DFT results

* 3C-SiC (F-43m), Co on C's site, charge +1, Co relaxed off the site, like an interstitial beside a vacancy, no free-carrier scattering: PBEsol (partly with r²SCAN force constants) + T-matrix and Boltzmann transport (remark: the same calculation in r2SCAN missed its lab check on dopants that give free carriers; the defect's scattering is probably a little low; may not be converged in the phonon mesh; from a small supercell, whose images affect the defect strongly; rough, as a distortion around the defect is nearly unstable) defect concentration for a 10% reduction in lattice thermal conductivity at 300 K 1.8e+18 per cm³, defect concentration for a 50% reduction in lattice thermal conductivity at 300 K 2.5e+19 per cm³
* α-alumina (No. 167), substitutional Si impurity at the O site, charge +4, Si relaxed off the site, like an interstitial beside a vacancy, no free-carrier scattering, averaged over directions: HSE06 (partly with r²SCAN force constants) + T-matrix and Boltzmann transport (remark: the same calculation in r2SCAN missed its lab check on dopants that give free carriers; the defect's scattering is probably a little low) defect concentration for a 10% reduction in lattice thermal conductivity at 300 K 1.5e+19 per cm³, defect concentration for a 50% reduction in lattice thermal conductivity at 300 K 2.3e+20 per cm³
* rhombohedral ZnInGaO4 (indium gallium zinc oxide) (No. 160), substitutional Nb impurity at the Zn site, ordered model, charge +3, no free-carrier scattering, averaged over directions: HSE06 (partly with r²SCAN force constants) + T-matrix and Boltzmann transport (remark: the same calculation in r2SCAN missed its lab check on dopants that give free carriers; the defect's scattering is probably a little low; the real, disordered material conducts heat much less well) defect concentration for a 10% reduction in lattice thermal conductivity at 300 K 1.6e+19 per cm³, defect concentration for a 50% reduction in lattice thermal conductivity at 300 K 3.8e+20 per cm³
* c-boron phosphide, substitutional Sb impurity at the B site, charge +2, no free-carrier scattering: HSE06 (partly with r²SCAN force constants) + T-matrix and Boltzmann transport (remark: the same calculation in r2SCAN missed its lab check on dopants that give free carriers; from a small supercell, whose images affect the defect strongly) defect concentration for a 10% reduction in lattice thermal conductivity at 300 K 1e+18 per cm³, defect concentration for a 50% reduction in lattice thermal conductivity at 300 K 2.5e+19 per cm³
* wurtzite BeO (P63mc), N on O's site, neutral, 1 unpaired electron, averaged over directions: r²SCAN + T-matrix and Boltzmann transport (remark: this method missed its lab check; leaves out scattering by the defect's spin or reorientation) defect concentration for a 10% reduction in lattice thermal conductivity at 300 K 1.2e+19 per cm³, defect concentration for a 50% reduction in lattice thermal conductivity at 300 K 1.5e+20 per cm³
* zinc-blende boron nitride, substitutional O impurity at the N site, charge +1, no free-carrier scattering: PBEsol (partly with r²SCAN force constants) + T-matrix and Boltzmann transport (remark: the same calculation in r2SCAN missed its lab check on dopants that give free carriers; the defect's scattering is probably a little low) defect concentration for a 10% reduction in lattice thermal conductivity at 300 K 4.3e+19 per cm³, defect concentration for a 50% reduction in lattice thermal conductivity at 300 K 8.9e+20 per cm³
* MgO (magnesium oxide), substitutional Ni impurity at the Mg site, neutral, 2 unpaired electrons: PBEsol (partly with r²SCAN force constants) + T-matrix and Boltzmann transport (remark: the same calculation in r2SCAN missed its lab check; leaves out scattering by the defect's spin or reorientation) defect concentration for a 10% reduction in lattice thermal conductivity at 300 K 5.3e+19 per cm³
* Si (silicon), Ag at a substitutional site, charge +1, no free-carrier scattering: HSE06 (partly with r²SCAN force constants) + T-matrix and Boltzmann transport (remark: the same calculation in r2SCAN missed its lab check on dopants that give free carriers; may not be converged in the phonon mesh; rough, as its electronic state depends on the k-points; rough, as an atom is too loosely held to be harmonic; the force constants are rough) defect concentration for a 10% reduction in lattice thermal conductivity at 300 K 6.9e+17 per cm³, defect concentration for a 50% reduction in lattice thermal conductivity at 300 K 1.5e+19 per cm³
* zinc-blende InAs (F-43m), Ga on In's site, neutral: PBEsol (partly with r²SCAN force constants) + T-matrix and Boltzmann transport (remark: the same calculation in r2SCAN missed its lab check; the host's gap nearly or wholly closes in this functional) defect concentration for a 10% reduction in lattice thermal conductivity at 300 K 4.4e+19 per cm³, defect concentration for a 50% reduction in lattice thermal conductivity at 300 K 9e+20 per cm³
* ZnO (zinc oxide), substitutional As impurity at the Zn site, charge +1, no free-carrier scattering, averaged over directions: HSE06 (partly with r²SCAN force constants) + T-matrix and Boltzmann transport (remark: the same calculation in r2SCAN missed its lab check on dopants that give free carriers; the defect's scattering is probably a little low) defect concentration for a 10% reduction in lattice thermal conductivity at 300 K 6.2e+18 per cm³, defect concentration for a 50% reduction in lattice thermal conductivity at 300 K 8.8e+19 per cm³
* InP (indium phosphide), substitutional As impurity at the In site, neutral: PBEsol (partly with r²SCAN force constants) + T-matrix and Boltzmann transport (remark: the same calculation in r2SCAN missed its lab check; from a small supercell, whose images affect the defect strongly) defect concentration for a 10% reduction in lattice thermal conductivity at 300 K 8.5e+17 per cm³, defect concentration for a 50% reduction in lattice thermal conductivity at 300 K 2.1e+19 per cm³
* zinc-blende AlP (F-43m), interstitial O, neutral: r²SCAN + T-matrix and Boltzmann transport (remark: this method missed its lab check; may not be converged in the phonon mesh; rough, as an atom is too loosely held to be harmonic; its structure depends on the supercell's size) defect concentration for a 10% reduction in lattice thermal conductivity at 300 K 8.2e+18 per cm³, defect concentration for a 50% reduction in lattice thermal conductivity at 300 K 1.4e+20 per cm³
* AlN (aluminum nitride), substitutional Ge impurity at the Al site, charge +1, no free-carrier scattering, averaged over directions: PBEsol (partly with r²SCAN force constants) + T-matrix and Boltzmann transport (remark: the same calculation in r2SCAN missed its lab check on dopants that give free carriers; the defect's scattering is probably a little low) defect concentration for a 10% reduction in lattice thermal conductivity at 300 K 9.1e+18 per cm³, defect concentration for a 50% reduction in lattice thermal conductivity at 300 K 1.3e+20 per cm³
* corundum-type gallium oxide, substitutional P impurity at the Ga site, charge +2, no free-carrier scattering, averaged over directions: HSE06 (partly with r²SCAN force constants) + T-matrix and Boltzmann transport (remark: the same calculation in r2SCAN missed its lab check on dopants that give free carriers; the defect's scattering is probably a little low) defect concentration for a 10% reduction in lattice thermal conductivity at 300 K 1.2e+20 per cm³
* bixbyite indium oxide (No. 206), B in an interstitial position, charge +3, no free-carrier scattering: HSE06 (partly with r²SCAN force constants) + T-matrix and Boltzmann transport (remark: the same calculation in r2SCAN missed its lab check on dopants that give free carriers; the defect's scattering is probably a little low) defect concentration for a 10% reduction in lattice thermal conductivity at 300 K 2.5e+19 per cm³, defect concentration for a 50% reduction in lattice thermal conductivity at 300 K 4.6e+20 per cm³
* Ge (germanium), As at a substitutional site, charge +1, no free-carrier scattering: HSE06 (partly with r²SCAN force constants) + T-matrix and Boltzmann transport (remark: the same calculation in r2SCAN missed its lab check on dopants that give free carriers) defect concentration for a 10% reduction in lattice thermal conductivity at 300 K 3.2e+20 per cm³